Compound  Space group  System  Functional  Remark  Isotropic ¹³C hyperfine coupling a [MHz]  Axial ¹³C hyperfine coupling b (A∥ = a + 2b) [MHz]  Net spin on the atom (in its Voronoi cell) [electrons]
3C-silicon carbide  F-43m  point defect Si_i, 3C polytype, charge +1, spin 1/2, about Cs symmetry, nucleus: C with 4 Si at 1.80 to 1.89 Å, 4.01 Å from the atom with the most spin  DD-PBE0 on HSE06 geometries  this charge is never the stable one; the state is in doubt  24.0  1.29  0.014